Calculated properties

dissociation of adsorbed cyclo[CH2CH2CH2CH2CH2] into cyclo[CH2CH2CH2CH2CH]* and H* on Al/Ni-terminated NiAl(110) / r2SCAN+rVV10//rev-vdW-DF2 (remark: the same calculation in rev-vdW-DF2 missed its lab check) / barrier height from the adsorbed reactant to the transition state: 1.24 eV / Ea,app (from the gas-phase reactant): 0.83 eV
elementary step Co(CO)3* → Co(CO)2* + CO* on CoAl(110) with mixed Al/Co termination / optB88-vdW//rev-vdW-DF2 (remark: the same calculation in rev-vdW-DF2 missed its lab check; an earlier saddle may be higher) / barrier height from the adsorbed reactant to the transition state: 0.37 eV
bond-breaking step that turns adsorbed CHNH into adsorbed CNH plus hydrogen adatom on Co/Si-terminated CoSi(100) / optB88-vdW//rev-vdW-DF2 (remark: the same calculation in rev-vdW-DF2 missed its lab check) / barrier height from the adsorbed reactant to the transition state: 0.99 eV
the reaction Al(CH3)I* → AlI* + CH3* on Al-terminated Al3Ta(110) / rev-vdW-DF2 (remark: this method missed its lab check; the saddle has no imaginary mode on a rigid slab; the surface itself rearranges) / barrier height from the adsorbed reactant to the transition state: 0.81 eV
the reaction CH3CH(CH3)NCCH3* → CH3C(CH3)NCCH3* + H* on Al-terminated θ-CuAl2(001) / optB88-vdW//rev-vdW-DF2 (remark: the same calculation in rev-vdW-DF2 missed its lab check) / barrier height from the adsorbed reactant to the transition state: 0.83 eV
the reaction SiI2N(C(CH3)(NCH(CH3)2))(CH(CH3)2)* → iPr-amd* + SiI2* on Si-terminated CoSi2(111), iPr-amd: N,N'-diisopropylacetamidinate / optB88-vdW//rev-vdW-DF2 (remark: the same calculation in rev-vdW-DF2 missed its lab check) / barrier height from the adsorbed reactant to the transition state: 0.90 eV
surface reaction CH3C(CH)(CH3)NH2_ads → CH3C(C)(CH3)NH2_ads + H_ads on single-crystal Rh(111) / optB88-vdW//rev-vdW-DF2 (remark: the same calculation in rev-vdW-DF2 missed its lab check) / barrier height from the adsorbed reactant to the transition state: 0.39 eV
the reaction cyclo[CH(SiCl3)CHCHCHCH]* → cyclo[CH(SiCl2)CHCHCHCH]* + Cl* on Si-terminated Mo3Si(110) / rev-vdW-DF2 (remark: this method missed its lab check; DFT didn't follow the whole path) / barrier height from the adsorbed reactant to the transition state: 0.66 eV / Ea,app (from the gas-phase reactant): -0.17 eV
surface reaction cyclo[C(CHCH)CHCHCHCH](ads) → cyclo[C(CCH)CHCHCHCH](ads) + H(ads) on Mo(110) / optB88-vdW//rev-vdW-DF2 (remark: the same calculation in rev-vdW-DF2 missed its lab check) / barrier height from the adsorbed reactant to the transition state: 0.64 eV
surface reaction SiClOC(CH3)(CHC(CH3)(O))(ads) → SiOC(CH3)(CHC(CH3)(O))(ads) + Cl(ads) on PtSi(011) with Si termination (b < a < c setting) / rev-vdW-DF2 (remark: this method missed its lab check) / barrier height from the adsorbed reactant to the transition state: 0.41 eV
bond-breaking step that turns adsorbed CH2OH into adsorbed CHOH plus hydrogen adatom on Ni/Si-terminated NiSi(111) / rev-vdW-DF2 (remark: this method missed its lab check; the barrier may be too low, as DFT didn't follow the whole path) / barrier height from the adsorbed reactant to the transition state: 1.22 eV
CHC(C)C* → CHCC* + C* on Ru(10-15) / RPBE//rev-vdW-DF2 / barrier height from the adsorbed reactant to the transition state: 0.67 eV
surface reaction CCHCHC(C)O_ads → CCHCHCC_ads + O_ads on single-crystal Ir(211) / RPBE//rev-vdW-DF2 (remark: the barrier may be far too high, as the path may not begin at the reactant's lowest pose) / barrier height from the adsorbed reactant to the transition state: 1.39 eV
loss of one H atom from adsorbed Ru(OH) to the surface, forming RuO* and H*, on Al-terminated RuAl(100) / rev-vdW-DF2 (remark: this method missed its lab check) / barrier height from the adsorbed reactant to the transition state: 1.03 eV
fragmentation of adsorbed Al(CH3)ClF into AlClF and CH3 adspecies on Al-terminated Al3Ti(110) / RPBE//rev-vdW-DF2 / barrier height from the adsorbed reactant to the transition state: 0.41 eV / Ea,app (from the gas-phase reactant): -0.65 eV
the reaction TaH2Cp2* → TaHCp2* + H* on Si-terminated TaSi2(10-12) / r2SCAN+rVV10//rev-vdW-DF2 (remark: the same calculation in rev-vdW-DF2 missed its lab check; the barrier may be too low, as DFT didn't follow the whole path; the barrier may be far too high, as the path may not begin at the reactant's lowest pose) / barrier height from the adsorbed reactant to the transition state: 0.87 eV